DFT results

* ScV2Ga4 (space group I4/mmm), (101) surface, 12.0 Å film: r2SCAN+D3(BJ)-ATM work function φ 4.73 eV
* Fe5GaTi4(101) surface (space group P4/mmm, #123), 5.7 Å film: r2SCAN meta-GGA (remark: doubtful) density of states N(E) averaged over approximately E_F ± 0.2 eV 0.568 states/eV per atom, spin polarization near the Fermi level -14.65 %, maximum local spin moment 3.001 μB
* BiIn2NiPd (space group P3m1, #156): DFT (PBEsol) density of states N(E) averaged over approximately E_F ± 0.2 eV 0.504 states/eV per atom, polycrystalline shear modulus in the Voigt-Reuss-Hill approximation 20.21 GPa, Hill-averaged Young's modulus 56.46 GPa, elastic tensor component C11 124.2 GPa, elastic tensor component C12 92.34 GPa, elastic tensor component C13 74.42 GPa
* Ba3Ge4Pd2 (space group C2/m, #12): DFT (PBEsol) K_0 54 GPa
* Zr2TaS6, neutral Ta-on-Zr antisite in a sheet, 27-atom cell: mBEEF (remark: doubtful: the cells may differ in a second way, such as a distortion that only some of them made, so their differences needn't come from the stated change) density of states N(E) averaged over approximately E_F ± 0.4 eV 0.283 states/eV per atom
* Pb5Sn3Te8 (space group Cmmm, #65), Na_Pb defect (site 3 of 3), 1 in 10: N12 (remark: doubtful: the cells may differ in a second way, such as a distortion that only some of them made, so their differences needn't come from the stated change) calculated largest gap near E_F 0.229 eV, calculated energy separation between the highest filled and lowest empty states 0.000 eV
* MnPRb(101) surface (space group P4/nmm, #129), 14.5 Å film: DFT-LDA density of states N(E) averaged over approximately E_F ± 0.2 eV 0.734 states/eV per atom, maximum local spin moment 2.749 μB
* cubic AsB, Cr_B defect, 1 in 27: r2SCAN meta-GGA net spin magnetic moment per cell 3 μB, maximum local spin moment 2.821 μB